Calculated properties

According to r²SCAN+rVV10 shifted to the HSE06 gap, CaYAuTe$_{2}$Se (No. 63) has an a-axis refractive index at 589 nm of 3.71, a b-axis refractive index at 589 nm of 3.77 and a n (E ∥ c, λ = 589 nm) of 3.54.

At the r²SCAN shifted to the HSE06 gap level, monoclinic NiP2 (C2/c) shows a n (λ = 589 nm, E nearly ⊥ bc) of 4.02, a refractive index (589 nm, 9° from c) of 4.55 and a b-axis refractive index at 589 nm of 4.74.

According to r²SCAN+rVV10 shifted to the HSE06 gap, CsBaMnS$_{4}$ (No. 11) has a n (λ = 589 nm, E at 35° to a) of 2.29, a b-axis refractive index at 589 nm of 2.39 and a refractive index (589 nm, 55° from c) of 2.41.

According to r²SCAN+rVV10 shifted to the HSE06 gap, Gd$_{3}$CBr$_{5}$ (No. 2) has a refractive index at 589 nm for light polarized at 21° to b of 2.42, a refractive index (589 nm, 22° from c) of 2.58 and a n (λ = 589 nm, E at 38° to a) of 2.66.

At the r²SCAN shifted to the HSE06 gap level, Ba$_{2}$NbF$_{8}$ (No. 8) shows a n (λ = 589 nm, E at 59° to a) of 1.59, a b-axis refractive index at 589 nm of 1.60 and a refractive index (589 nm, 25° from c) of 1.61.

According to r²SCAN shifted to the HSE06 gap, M-type LuTaO$_{4}$ (No. 15) has a b-axis refractive index at 589 nm of 2.07, a n (λ = 589 nm, E at 53° to a) of 2.07 and a refractive index (589 nm, 12° from c) of 2.17.

According to r²SCAN+rVV10 shifted to the HSE06 gap, Bi$_{2}$Te$_{2}$Se (No. 11) has an a-axis refractive index at 589 nm of 4.05, a b-axis refractive index at 589 nm of 4.91 and a refractive index at 589 nm normal to the ab plane of 5.67.

At the r²SCAN+U+rVV10 shifted to the HSE06 gap level, Mn$_{3}$In$_{2}$Cl$_{8}$ (No. 12) shows a b-axis refractive index at 589 nm of 1.94, a refractive index (589 nm, 7° from c) of 1.94 and a n (λ = 589 nm, E nearly ⊥ bc) of 1.99.